Computed values

r2SCAN predicts that the (010) surface of Zr2CoGe2 in C2/m (5.9 Å film) has a density of states within about 0.2 eV of the Fermi level of 0.970 states/eV per atom.

PBEsol gives a film with its surfaces parallel to the (11-20) planes of Al1 Au1 Ti1 (thickness: approx. 11 Å) a density of states within about 0.2 eV of the Fermi level of 1.065 states/eV per atom.

v2-sregTM gives tetragonal Bi1 Ca2 Pd2 in P4/mbm, No. 127 a density of states within about 0.2 eV of the Fermi level of 0.425 states/eV per atom.

r2SCAN+SOC predicts that the (010) surface of triclinic RhBi2 (12.8-Å-thick slab) has a density of states within about 0.2 eV of the Fermi level of 0.516 states/eV per atom.